Simulation summary

We ran r²SCAN on a Si dangling bond (backed by three C) near the interface of SiO2 on the polar faces of 4H-SiC (model 3) (0.6 Å into the 4H-SiC from interface 1, the Si face, (0001), of 4H-SiC against SiO2, total charge 0, reaction: Si• + H2 → Si-H + H) (remark: one path at one site in one model; the released atom ends up bonded, not free; the reactants have a lower arrangement; the same calculation in HSE06 missed its lab check) and found that its energy of the initial state relative to the neutral dangling bond alone and H2 in the gas is 0.21 eV.